Formula & Symmetry & System & Method & Remark & Enthalpy of formation [eV atom⁻¹] \\
\hline
Ti$_2$Ni$_7$ & Fmmm & - & r2SCAN & - & -0.3 \\
ordered In$_{0.625}$Ga$_{0.375}$As & Pmm2 & Pmm2 configuration, 38% heteroatomic pairs & PBEsol & - & -0.2 \\
Mg$_5$Ru$_4$In & P4/mmm & - & r2SCAN+SOC & - & 0.1 \\
CaPbF$_6$ & R-3 & - & PBEsol & - & -2.6 \\
NiAu$_2$ & Cmmm & Cmmm-ordered & PBEsol & doubtful: it relaxed to a cell whose proportions differ from the given one's by over 8% & 0.1 \\
MgY2Ag & Amm2 & - & rSCAN & doubtful: it includes the strain energy of another functional's geometry & -0.1 \\
TiTaRu$_2$Ga$_4$ & P4mm & - & r2SCAN & - & -0.3 \\
LaPt$_2$Ga$_2$ & P4/nmm & - & r2SCAN & - & -1.1 \\
BaNa$_6$As & R-3m & - & r2SCAN & - & -0.2 \\
Mg$_6$Ag$_2$Ga & P-3m1 & - & HSE06 & doubtful: it includes the strain energy of another functional's geometry & -0.1 \\
cubic Cs$_4$Ta$_3$NbO$_{12}$ & #229 & - & r2SCAN & - & -2.6 \\
AlSbSe & P2$_1$/m & - & rev-vdW-DF2 & - & -0.5 \\